formula	symmetry	system	functional	remark	result
a-InGaZnO₄ (low density, 4.75 g/cc)	-	Ga atom (with a share of the trapped electrons; neighbours O at 1.85, 1.88 and 1.89 Å; nearest metal Zn at 2.45 Å; 4.6 Å from the defect) at interstitial H (charge -1; as a hydroxyl; nearest metals Zn at 2.6 Å, Zn at 2.7 Å, In at 3.0 Å, Ga at 3.5 Å and In at 3.8 Å)	HSE06 ΔSCF on r²SCAN geometries	not checked against measurements; a learned potential made the glass; the structure isn't a minimum in HSE06; metals trap two of the electrons, and in HSE06 such forms are almost never as stable as charge +1; includes a lasting rearrangement of the glass; without the cell's charged background, about 0.2 eV higher per unit of positive charge	E_B(Ga 2p) − ⟨E_B(Ga 2p, defect-free film)⟩ -0.96 eV
amorphous multicomponent oxide with In, Ga and Zn cations in a mole ratio of 1:3:2	-	Ga atom (neighbours O at 1.82, 1.84, 1.87 and 1.89 Å; nearest metal Zn at 2.81 Å; 2.32 Å from the defect) at interstitial H (charge +1; as a hydroxyl; nearest metals Ga at 2.3 Å, Zn at 2.4 Å, Zn at 2.4 Å, Ga at 2.7 Å and Zn at 2.7 Å)	r²SCAN ΔSCF	not checked against measurements; a learned potential made the glass; without the cell's charged background, about 0.2 eV higher per unit of positive charge	E_B(Ga 2p) − ⟨E_B(Ga 2p, defect-free film)⟩ -0.03 eV
amorphous ternary oxide containing gallium and zinc in a mole ratio of 5 to 1	-	Ga atom (neighbours O at 1.78, 1.83, 1.87 and 1.91 Å; nearest metal Ga at 3.12 Å; 2.39 Å from the defect) at interstitial H (charge +1; as a hydroxyl; nearest metals Ga at 2.4 Å, Ga at 2.5 Å, Ga at 2.5 Å, Zn at 3.0 Å and Ga at 3.1 Å)	r²SCAN ΔSCF	not checked against measurements; a learned potential made the glass; without the cell's charged background, about 0.2 eV higher per unit of positive charge	E_B(Ga 2p) − ⟨E_B(Ga 2p, defect-free film)⟩ 0.33 eV
amorphous multicomponent oxide with In, Ga and Zn cations in a mole ratio of 1:4:1	-	Ga atom (neighbours O at 1.81, 1.85 and 1.93 Å; H at 1.57 Å; nearest metal Ga at 3.08 Å; 1.57 Å from the defect) at an O vacancy holding one H (charge -1; as H on metal; the missing O was bonded to 2 Ga and 1 Zn; nearest metals Zn at 1.6 Å, Ga at 1.7 Å, Ga at 1.9 Å, Ga at 3.2 Å and Ga at 3.2 Å)	r²SCAN ΔSCF	not checked against measurements; a learned potential made the glass; metals trap two of the electrons, and in HSE06 such forms are almost never as stable as charge +1; without the cell's charged background, about 0.2 eV higher per unit of positive charge	E_B(Ga 2p) − ⟨E_B(Ga 2p, defect-free film)⟩ -0.38 eV
amorphous ternary oxide containing indium and gallium in a mole ratio of 1 to 1	-	Ga atom (neighbours O at 1.86, 1.88, 1.89, 1.97 and 1.98 Å; nearest metal Ga at 2.88 Å; 3.97 Å from the defect) at an O vacancy (charge +2; the missing O was bonded to 2 In and 1 Ga; nearest metals In at 2.1 Å, In at 2.7 Å, Ga at 3.0 Å, Ga at 3.0 Å and Ga at 3.2 Å)	r²SCAN ΔSCF	not checked against measurements; a learned potential made the glass; includes a lasting rearrangement of the glass; without the cell's charged background, about 0.2 eV higher per unit of positive charge	E_B(Ga 2p) − ⟨E_B(Ga 2p, defect-free film)⟩ -0.40 eV
amorphous ternary oxide containing indium and gallium in a mole ratio of 2 to 1	-	Ga atom (neighbours O at 1.82, 1.82, 1.89 and 1.89 Å; nearest metal In at 3.14 Å; 2.32 Å from the defect) at interstitial H (charge +1; as a hydroxyl; nearest metals Ga at 2.3 Å, In at 2.4 Å, Ga at 2.6 Å, In at 3.0 Å and In at 3.4 Å)	LAK ΔSCF on r²SCAN geometries	not checked against measurements; a learned potential made the glass; without the cell's charged background, about 0.2 eV higher per unit of positive charge	E_B(Ga 2p) − ⟨E_B(Ga 2p, defect-free film)⟩ 0.12 eV
amorphous ternary oxide containing indium and gallium in a mole ratio of 1 to 5	-	Ga atom (neighbours O at 1.84, 1.84 and 1.86 Å; H at 1.67 and 1.93 Å; nearest metal In at 2.91 Å; 1.61 Å from the defect) at an O vacancy holding two H (charge 0; as two H on metals; the missing O was bonded to 1 In and 2 Ga; nearest metals Ga at 1.6 Å, Ga at 2.1 Å, In at 2.4 Å, Ga at 3.2 Å and Ga at 3.6 Å)	HSE06 ΔSCF on r²SCAN geometries	not checked against measurements; a learned potential made the glass	E_B(Ga 2p) − ⟨E_B(Ga 2p, defect-free film)⟩ -0.46 eV
Al₀.₂₅Ga₀.₇₅N(0001)–Al₂O₃ interface structure	-	Ga atom (bonded to 1 O at 1.93 Å and 3 N at 1.94 to 1.95 Å; bonded to the added O; 1.6 Å into the Al0.25Ga0.75N from the interface at the N face (000-1) of Al0.25Ga0.75N) at an N dangling bond (backed by three Ga) with O in place of the N (charge 0; 1.2 Å into the Al0.25Ga0.75N from the interface at the N face (000-1) of Al0.25Ga0.75N) in a stack	r²SCAN ΔSCF on HSE06 geometries	atoms' shifts narrowly missed their lab check; one small model of the interface; the glass has partly ordered	Ga 2p core-level shift relative to the same atom in the defect-free structure 0.18 eV
amorphous ternary oxide containing indium and gallium in a mole ratio of 1 to 2	-	Ga atom (neighbours O at 1.88, 1.91, 1.92 and 1.93 Å; H at 1.72 Å; nearest metal Ga at 2.83 Å; 1.72 Å from the defect) at interstitial H (charge -1; as H on metal; nearest metals Ga at 1.7 Å, In at 2.1 Å, Ga at 2.5 Å, Ga at 3.1 Å and Ga at 3.4 Å)	LAK ΔSCF on r²SCAN geometries	not checked against measurements; a learned potential made the glass; usually not the lowest form at this charge; without the cell's charged background, about 0.2 eV higher per unit of positive charge	E_B(Ga 2p) − ⟨E_B(Ga 2p, defect-free film)⟩ -0.21 eV
amorphous In-Ga-Zn oxide (In:Ga:Zn = 1:3:6)	-	Ga atom (neighbours O at 1.83, 1.85 and 1.85 Å; H at 1.58 Å; nearest metal Zn at 2.95 Å; 1.58 Å from the defect) at interstitial H (charge -1; as H on metal; nearest metals Ga at 1.6 Å, Ga at 2.0 Å, Ga at 2.9 Å, In at 3.0 Å and Zn at 3.3 Å)	LAK ΔSCF on r²SCAN geometries	not checked against measurements; a learned potential made the glass; usually not the lowest form at this charge; without the cell's charged background, about 0.2 eV higher per unit of positive charge	E_B(Ga 2p) − ⟨E_B(Ga 2p, defect-free film)⟩ -0.39 eV
amorphous In-Ga-Zn oxide (In:Ga:Zn = 3:2:1)	-	Ga atom (neighbours O at 1.85, 1.87, 1.99 and 2.26 Å; H at 1.57 Å; nearest metal Ga at 3.12 Å; 1.57 Å from the defect) at an O vacancy holding one H (charge -1; as H on metal; the missing O was bonded to 1 In, 2 Ga and 1 Zn; nearest metals Ga at 1.8 Å, Ga at 2.2 Å, In at 2.5 Å, Ga at 3.0 Å and Zn at 3.2 Å)	r²SCAN ΔSCF	not checked against measurements; a learned potential made the glass; it may ionize in a larger cell; metals trap two of the electrons, and in HSE06 such forms are almost never as stable as charge +1; includes a lasting rearrangement of the glass; without the cell's charged background, about 0.2 eV higher per unit of positive charge	E_B(Ga 2p) − ⟨E_B(Ga 2p, defect-free film)⟩ -0.06 eV
epitaxial Al₀.₂₅Ga₀.₇₅N constrained to the in-plane lattice of its GaN(0001) substrate	-	Ga atom (bonded to 3 N at 1.94 Å; 2.0 Å from the defect's centre; 3.5 Å into the Al0.25Ga0.75N from the interface at the N face (000-1) of GaN) at an N vacancy (charge +1; 4.1 Å into the Al0.25Ga0.75N from the interface at the N face (000-1) of GaN) in a stack	PBEsol ΔSCF on HSE06 geometries	atoms' shifts narrowly missed their lab check; one small model of the interface; the alloy is an ordered stand-in	Ga 2p core-level shift relative to the same atom in the defect-free structure 0.47 eV; initial-state part of the defect-induced Ga 2p BE shift (same atom, with vs. without the defect) 0.88 eV; final-state (screening) contribution to the Ga 2p binding energy shift relative to the same atom in the defect-free structure -0.41 eV
GaP	-	N_P–Mg_Ga center, charge -1, atom: Ga with 1 N at 2.00 Å and 3 P at 2.38 to 2.42 Å, 2.0 Å from the defect	HSE06 ΔSCF on r²SCAN geometries	such values missed their lab check, which had only other elements; one k-point can split like atoms by about 0.3 eV	Ga 2p core-level shift relative to the perfect crystal -0.08 eV
amorphous In-Ga-Zn oxide (In:Ga:Zn = 5:1:6)	-	Ga atom (with a share of the trapped electrons; neighbours O at 1.86, 1.92 and 2.08 Å; nearest metal Zn at 2.40 Å; 2.67 Å from the defect) at an O vacancy holding one H (charge -1; as H on metal; the missing O was bonded to 3 In and 1 Ga; nearest metals In at 2.2 Å, In at 2.6 Å, Ga at 2.7 Å, In at 2.8 Å and In at 3.3 Å)	HSE06 ΔSCF on r²SCAN geometries	not checked against measurements; a learned potential made the glass; it may ionize in a larger cell; metals trap two of the electrons, and in HSE06 such forms are almost never as stable as charge +1; without the cell's charged background, about 0.2 eV higher per unit of positive charge	E_B(Ga 2p) − ⟨E_B(Ga 2p, defect-free film)⟩ -0.88 eV
GaAs	-	Mg_Ga–Ga_As center, charge +3, atom: Ga with 3 As at 2.40 to 2.49 Å and 1 Mg at 2.77 Å, 2.7 Å from the defect	r²SCAN ΔSCF	such values missed their lab check, which had only other elements; one k-point can split like atoms by about 0.3 eV; less sure, as charge may have moved towards the hole	Ga 2p core-level shift relative to the perfect crystal 0.58 eV; final-state contribution to the Ga 2p core-level shift relative to the perfect crystal -0.32 eV
all-amorphous SiO₂-on-InGaZnO₄ stack	-	Ga atom (bonded to 5 O at 1.87 to 2.07 Å; bonded to the added O; 2.9 Å into the amorphous InGaZnO4 from the interface) at interstitial O (charge -2; 4.4 Å into the amorphous InGaZnO4 from the interface) in a stack	HSE06 ΔSCF	atoms' shifts narrowly missed their lab check; one small model of the interface; atoms move off their sites	Ga 2p core-level shift relative to the same atom in the defect-free structure -0.94 eV
amorphous ternary oxide containing gallium and zinc in a mole ratio of 1 to 1	-	Ga atom (neighbours O at 1.81, 1.87 and 1.87 Å; H at 1.59 Å; nearest metal Zn at 2.93 Å; 1.59 Å from the defect) at an O vacancy holding one H (charge -1; as H on metal; the missing O was bonded to 2 Ga and 1 Zn; nearest metals Ga at 1.8 Å, Ga at 1.8 Å, Zn at 2.4 Å, Zn at 3.0 Å and Zn at 3.3 Å)	LAK ΔSCF on r²SCAN geometries	not checked against measurements; a learned potential made the glass; metals trap two of the electrons; without the cell's charged background, about 0.2 eV higher per unit of positive charge	E_B(Ga 2p) − ⟨E_B(Ga 2p, defect-free film)⟩ -0.59 eV
Ga₂O₃ (amorphous)	-	Ga atom (neighbours O at 1.92, 1.93, 2.00 and 2.09 Å; H at 1.56 Å; nearest metal Ga at 2.92 Å; 1.56 Å from the defect) at an O vacancy with one H 3.0 Å away (charge -1; as H on metal; the missing O was bonded to 3 Ga; the metals nearest to the vacant site are Ga at 1.0 Å, Ga at 1.8 Å, Ga at 2.5 Å, Ga at 3.0 Å and Ga at 3.2 Å)	LAK ΔSCF on r²SCAN geometries	not checked against measurements; a learned potential made the glass; metals trap two of the electrons; includes a lasting rearrangement of the glass; without the cell's charged background, about 0.2 eV higher per unit of positive charge	E_B(Ga 2p) − ⟨E_B(Ga 2p, defect-free film)⟩ -0.71 eV
wurtzite GaN	P63mc	P on N's site next to S on N's site, charge +1, atom: Ga with 2 N at 1.89 Å, 1 P at 2.18 Å and 1 S at 2.25 Å, 2.2 Å from the defect	PBEsol ΔSCF on r²SCAN geometries	such values missed their lab check, which had only other elements	Ga 2p core-level shift relative to the perfect crystal 0.54 eV
amorphous multicomponent oxide with In, Ga and Zn cations in a mole ratio of 1:2:1	-	nearest metal to an H on metal at an O vacancy holding two H (charge +2)	HSE06 ΔSCF on r²SCAN geometries	not checked against measurements; a learned potential made the glass; without the cell's charged background, about 0.2 eV higher per unit of positive charge; some sites include a lasting rearrangement of the glass	average Ga 2p chemical shift at 4 gallium sites from the mean gallium binding energy in the defect-free film 0.03 eV; lower end of the range of Ga 2p binding-energy shifts ΔE_b at 4 Ga sites (zero at the Ga mean of the film without defects) -0.23 eV; ΔBE(Ga 2p) relative to the Ga mean in the defect-free film (max of 4 Ga sites) 0.16 eV
amorphous ternary oxide containing gallium and zinc in a mole ratio of 1 to 5	-	Ga atom (with a share of the trapped electrons; neighbours O at 1.84, 1.86 and 1.95 Å; nearest metal Ga at 2.41 Å; 2.73 Å from the defect) at interstitial H (charge -1; as a hydroxyl; nearest metals Ga at 2.3 Å, Zn at 2.6 Å, Zn at 2.7 Å, Ga at 2.7 Å and Ga at 3.4 Å)	HSE06 ΔSCF on r²SCAN geometries	not checked against measurements; a learned potential made the glass; metals trap two of the electrons, and in HSE06 such forms are almost never as stable as charge +1; without the cell's charged background, about 0.2 eV higher per unit of positive charge	E_B(Ga 2p) − ⟨E_B(Ga 2p, defect-free film)⟩ -0.73 eV
amorphous multicomponent oxide with In, Ga and Zn cations in a mole ratio of 3:1:1	-	Ga atom (with a share of the trapped electrons; neighbours O at 1.82, 1.87 and 1.94 Å; nearest metal In at 2.59 Å; 2.11 Å from the defect) at an O vacancy holding one H (charge -1; as H on metal; the missing O was bonded to 2 In, 1 Ga and 1 Zn; nearest metals Zn at 2.0 Å, Ga at 2.1 Å, In at 2.3 Å, In at 2.5 Å and In at 3.2 Å)	LAK ΔSCF on r²SCAN geometries	not checked against measurements; a learned potential made the glass; it may ionize in a larger cell; metals trap two of the electrons, and in HSE06 such forms are almost never as stable as charge +1; without the cell's charged background, about 0.2 eV higher per unit of positive charge	E_B(Ga 2p) − ⟨E_B(Ga 2p, defect-free film)⟩ -0.98 eV
all-amorphous Al₂O₃-on-InGaZnO₄ stack	-	Ga atom (bonded to 4 O at 1.80 to 2.01 Å and 1 F at 2.04 Å; bonded to the added F; 5.3 Å into the amorphous InGaZnO4 from the interface) at an O vacancy with added F (charge +1; 6.3 Å into the amorphous InGaZnO4 from the interface) in a stack	HSE06 ΔSCF	atoms' shifts narrowly missed their lab check; one small model of the interface	ΔE_B(Ga 2p) referenced to the average line position inside the a-InGaZnO₄ layer without the defect 0.51 eV
amorphous multicomponent oxide with In, Ga and Zn cations in a mole ratio of 5:1:3	-	Ga atom (with a share of the trapped electrons; neighbours O at 1.88, 1.95 and 1.97 Å; nearest metal In at 2.64 Å; 4.63 Å from the defect) at interstitial H (charge -1; as a hydroxyl; nearest metals Zn at 2.6 Å, Zn at 2.6 Å, In at 2.6 Å, In at 2.6 Å and Ga at 2.7 Å)	LAK ΔSCF on r²SCAN geometries	not checked against measurements; a learned potential made the glass; metals trap two of the electrons, and in HSE06 such forms are almost never as stable as charge +1; includes a lasting rearrangement of the glass; without the cell's charged background, about 0.2 eV higher per unit of positive charge	E_B(Ga 2p) − ⟨E_B(Ga 2p, defect-free film)⟩ 0.04 eV
GaN(0001)–Al₂O₃ interface structure	-	Ga atom (bonded to 1 H at 1.65 Å and 3 N at 1.93 to 1.95 Å; bonded to the added H; 0.9 Å into the GaN from the interface at the Ga face (0001) of GaN) at an O vacancy with added H (charge +1; 0.7 Å into the amorphous Al2O3 from the interface at the Ga face (0001) of GaN) in a stack	r²SCAN ΔSCF on HSE06 geometries	atoms' shifts narrowly missed their lab check; one small model of the interface; the glass has partly ordered	ΔE_B(Ga 2p) with respect to the mean E_B inside the GaN without the defect 0.47 eV
monoclinic ZrO₂	P2₁/c, monoclinic	Ga_Zr–Ga_Zr center, charge 0, atom: Ga with 5 O at 1.88 to 2.35 Å, part of the defect	HSE06 ΔSCF on r²SCAN geometries	such values missed their lab check, which had only other elements	Ga 2p core-level binding energy shift relative to substitutional Ga on the Zr site in charge state -1 0.46 eV
amorphous ternary oxide containing gallium and zinc in a mole ratio of 2 to 1	-	Ga atom (neighbours O at 1.82, 1.84, 1.86 and 1.90 Å; nearest metal Ga at 3.02 Å; 2.58 Å from the defect) at interstitial H (charge +1; as a hydroxyl; nearest metals Ga at 2.4 Å, Zn at 2.5 Å, Ga at 2.5 Å, Ga at 2.6 Å and Zn at 3.3 Å)	LAK ΔSCF on r²SCAN geometries	not checked against measurements; a learned potential made the glass; without the cell's charged background, about 0.2 eV higher per unit of positive charge	E_B(Ga 2p) − ⟨E_B(Ga 2p, defect-free film)⟩ 0.73 eV
amorphous multicomponent oxide with In, Ga and Zn cations in a mole ratio of 3:1:2	-	Ga atom (with a share of the trapped electrons; neighbours O at 1.87, 1.97 and 2.01 Å; nearest metal Zn at 2.47 Å; 4.79 Å from the defect) at interstitial H (charge -1; as a hydroxyl; nearest metals Ga at 2.3 Å, Zn at 2.6 Å, In at 2.7 Å, Ga at 2.8 Å and In at 2.8 Å)	LAK ΔSCF on r²SCAN geometries	not checked against measurements; a learned potential made the glass; it may ionize in a larger cell; metals trap two of the electrons, and in HSE06 such forms are almost never as stable as charge +1; without the cell's charged background, about 0.2 eV higher per unit of positive charge	E_B(Ga 2p) − ⟨E_B(Ga 2p, defect-free film)⟩ -1.06 eV
MgO	-	Hᵢ–Ga_Mg center, charge 0, atom: Ga with 1 H at 1.46 Å and 3 O at 1.93 Å, part of the defect	PBEsol ΔSCF on r²SCAN geometries	such values missed their lab check, which had only other elements	Ga 2p core-level binding energy shift relative to substitutional Ga on the Mg site in charge state +1 -0.86 eV
all-amorphous Al₂O₃-on-InGaZn₄O₇ stack	-	Ga atom (bonded to 4 O at 1.81 to 1.96 Å; 2.9 Å from the defect's centre; 0.1 Å into the amorphous InGaZn4O7 from the interface) at an O vacancy with added F (charge +1; 0.3 Å into the amorphous Al2O3 from the interface) in a stack	PBEsol ΔSCF on HSE06 geometries	atoms' shifts narrowly missed their lab check; one small model of the interface	Ga 2p core-level shift relative to the same atom in the defect-free structure 0.43 eV; initial-state part of the defect-induced Ga 2p BE shift (same atom, with vs. without the defect) 0.46 eV; final-state (screening) contribution to the Ga 2p binding energy shift relative to the same atom in the defect-free structure -0.03 eV
amorphous multicomponent oxide with In, Ga and Zn cations in a mole ratio of 2:1:1	-	Ga atom (with a share of the trapped electrons; neighbours O at 1.88, 2.01, 2.02 and 2.04 Å; nearest metal Ga at 2.64 Å; 1.94 Å from the defect) at an O vacancy with one H 2.1 Å away (charge -1; as H on metal; the missing O was bonded to 2 Ga and 1 Zn; the metals nearest to the vacant site are Ga at 1.6 Å, Zn at 1.9 Å, Ga at 1.9 Å, Ga at 2.7 Å and Zn at 3.4 Å)	HSE06 ΔSCF on r²SCAN geometries	not checked against measurements; a learned potential made the glass; it may ionize in a larger cell; metals trap two of the electrons, and in HSE06 such forms are almost never as stable as charge +1; without the cell's charged background, about 0.2 eV higher per unit of positive charge	E_B(Ga 2p) − ⟨E_B(Ga 2p, defect-free film)⟩ -0.29 eV
amorphous multicomponent oxide with In, Ga and Zn cations in a mole ratio of 1:1:4	-	Ga atom (with a share of the trapped electrons; neighbours O at 1.81, 1.84 and 1.87 Å; nearest metal In at 2.65 Å; 2.96 Å from the defect) at interstitial H (charge -1; as a hydroxyl; nearest metals Zn at 2.5 Å, Zn at 2.7 Å, Zn at 2.8 Å, Zn at 2.8 Å and Ga at 3.0 Å)	LAK ΔSCF on r²SCAN geometries	not checked against measurements; a learned potential made the glass; metals trap two of the electrons, and in HSE06 such forms are almost never as stable as charge +1; without the cell's charged background, about 0.2 eV higher per unit of positive charge	E_B(Ga 2p) − ⟨E_B(Ga 2p, defect-free film)⟩ -0.05 eV